formula; symmetry; system; functional; mean electron mass [electron masses]
Cu1 K1 O1; I4/mmm, no. 139; same cell size and shape as RbCuO; RPBE; 0.64